Calculated properties

optB88-vdW//r2SCAN+rVV10 gives tetrakis(dimethylamido)hafnium adsorbed on a full inhibitor layer of (tert-butyl)(dimethylamino)dimethylsilane (bound by SiMe2(tBu)(NMe2) → SiC8H20N* + ½ H2; 2.0 per nm²) on W (110), bare (1.48 nm² surface unit cell) (remark: not checked against measurements) an E_ads of the molecule (negative = bound) of -0.95 eV.
transition-state theory on rev-vdW-DF2//r2SCAN+rVV10 predicts that the reaction [C6H5N]H* + InCp → [C6H5N]In* + CpH (InCp = (cyclopentadienyl)indium) at a full inhibitor layer of aniline (bound by aniline → C6H6N* + ½ H2; 4.5 per nm²), less one molecule per cell, on bare (100) face of TiN (1.78 nm² slab cell, gas phase at 10 Pa) (remark: not checked against measurements; its electronic state is in doubt; with estimated vibrations) has a log10 of the site-normalised net rate (s⁻¹) at 150 °C, parallel reactions not considered of -12.2, a log10 of the site-normalised net rate (s⁻¹) at 250 °C, parallel reactions not considered of -9.8 and a log10 of the site-normalised net rate (s⁻¹) at 350 °C, parallel reactions not considered of -8.1.
rev-vdW-DF2//r2SCAN+rVV10 gives the reaction O-[C3H9Si]* + GaMe3 → O-GaMe2* + [C3H9Si]Me (GaMe3 = trimethylgallium) at a full inhibitor layer of (dimethylamino)trimethylsilane (bound by SiMe3(NMe2) + H* → SiC3H9* + C2H7N; 2.8 per nm²) on amorphous SiO2 surface with an OH density of 4.1 nm⁻² (1.45 nm² surface unit cell) (remark: not checked against measurements; one patch of a glass that a learned potential made; the slab has a lower form) a ΔE‡ relative to the separated reactants of 1.78 eV, an energy barrier with respect to the adsorbed state of 2.18 eV, an adsorbed-product state energy with respect to the isolated reactants of -0.01 eV and a reaction energy between isolated reactants and isolated products of 0.33 eV.
optB88-vdW//r2SCAN+rVV10 gives the reaction Ru(tmm)(CO)3 → RuC7H6O3* (in which the surface's O-H bond parts; Ru(tmm)(CO)3 = tricarbonyl(trimethylenemethane)ruthenium) at a full inhibitor layer of (dimethylamino)trimethylsilane (bound by SiMe3(NMe2) + H* → SiC3H9* + C2H7N; 3.1 per nm²) on hydroxylated monoclinic HfO2(-111), with 2.3 terminal OH and 2.3 bridging OH per nm² (1.31 nm² cell) (remark: not checked against measurements; a higher saddle may lie on the way) a ΔE‡ relative to the separated reactants of 3.15 eV, an energy barrier with respect to the adsorbed state of 3.70 eV and an increase in TS energy caused by the inhibitor, relative to the uninhibited surface, each at its best site of 3.36 eV.
transition-state theory on rev-vdW-DF2//r2SCAN+rVV10 gives the reaction Ru(acac)2(CO)2 → Ru(acac)(CO)2* + acac* (Ru(acac)2(CO)2 = bis(acetylacetonato)dicarbonylruthenium) at a full inhibitor layer of butanethiol (bound by BuSH → C4H9S* + ½ H2; 5.7 per nm²), less one molecule per cell, on Ru (0001), bare (1.57 nm² slab cell, gas phase at 10 Pa) (remark: not checked against measurements; from a constrained structure, not a true saddle; with estimated vibrations) a log10 of the rate constant from the adsorbed state in s⁻¹ at 250 °C of -32.0.
transition-state theory on r2SCAN+rVV10 gives tricarbonyl(trimethylenemethane)ruthenium adsorbed on Cu (111), bare (0.88 nm² slab cell, gas phase at 10 Pa) (remark: a lower, reacted state exists) a log10 of the equilibrium fractional coverage by the intact molecule at 250 °C, ignoring reactions of -7.7.
r2SCAN+rVV10 predicts that dicobalt hexacarbonyl tert-butylacetylene adsorbed on a-Si3N4 with an areal density of 4.3 per nm² for NH2 and 4.3 per nm² for NH (1.16 nm² surface unit cell) (remark: not checked against measurements; a lower, reacted state exists; one patch of a glass that a learned potential made; the slab has a lower form) has an E_ads of the molecule (negative = bound) of -0.97 eV.